{"compound": "TiNbGeSi3(100) slab", "space_group": "No. 5", "system": "4.2 Å thick film", "method": "DFT (r2SCAN)", "DOS near EF (about ±0.2 eV) [states/eV per atom]": 0.445}
{"compound": "PtNi3(100) slab", "space_group": "No. 12", "system": "4.2 Å thick film", "method": "DFT (PBE)", "DOS near EF (about ±0.2 eV) [states/eV per atom]": 1.829, "near-EF spin polarization [%]": -74.94, "largest atomic spin magnetic moment [μ_B]": 0.802}
{"compound": "SnIrO4(110) slab", "space_group": "No. 109", "system": "4.6 Å thick film", "method": "DFT (PBE)", "DOS near EF (about ±0.2 eV) [states/eV per atom]": 0.774}
{"compound": "L11 NiCu", "space_group": "R-3m", "method": "DFT (PBEsol)", "remark": "doubtful", "DOS near EF (about ±0.2 eV) [states/eV per atom]": 0.842, "near-EF spin polarization [%]": -20.62, "largest atomic spin magnetic moment [μ_B]": 0.165}
{"compound": "rocksalt yttrium arsenide(001) slab", "space_group": "No. 225", "system": "17.5 Å thick film", "method": "DFT (LDA)", "DOS near EF (about ±0.2 eV) [states/eV per atom]": 0.114}
{"compound": "Bi", "system": "(11-20) film, about 14 Å thick, with Ge for the outermost Bi", "method": "DFT (PBE)", "remark": "doubtful", "DOS near EF (about ±0.2 eV) [states/eV per atom]": 0.265}
{"compound": "MoN (molybdenum mononitride)", "space_group": "No. 194", "system": "(11-20) surface, 4.3 Å thick film", "method": "DFT (r2SCAN)", "remark": "doubtful", "DOS near EF (about ±0.2 eV) [states/eV per atom]": 0.408}
{"compound": "HfSeTe", "space_group": "P3m1", "system": "sheet, 3 layers", "method": "MS2", "DOS near EF (about ±0.2 eV) [states/eV per atom]": 0.199}